Within r2SCAN, O interstitial in amorphous InGaZnO4 (cooling rate 270 K/ps) (at a site where it rests at charge 0 as a peroxide ion, with O bonded to Ga at 2.05 Å, and O bonded to Zn at 1.98 Å, In at 2.28 Å, In at 2.29 Å) (remark: a learned potential made the glass; not checked against measurements, and a related check on crystals missed; a single hole may be bound too weakly; one site in one model; includes a lasting rearrangement of the glass; a lower form of another sort isn't counted) is found to have a trap depth Ec − Et (0/−) of 0.85 eV, a trap depth Ec − Et (−/2−) of 1.10 eV, a trap level Et − Ev (0/−) of 0.56 eV and a trap level Et − Ev (−/2−) of 0.31 eV.
self-trapped holes (a peroxide at charge +2) in amorphous Ga-Zn oxide (Ga:Zn = 1:5) (on atoms within a few Å of an O site at the top of the valence band, originally bonded to Zn at 1.89 Å, Zn at 1.90 Å, Zn at 1.92 Å) was studied in DD-PBE0 (remark: a learned potential made the glass; not checked against measurements, and a related check on crystals missed; one site in one model), where its trap depth Ec − Et (2+/0) equals 2.39 eV and its trap level Et − Ev (2+/0) equals 1.27 eV.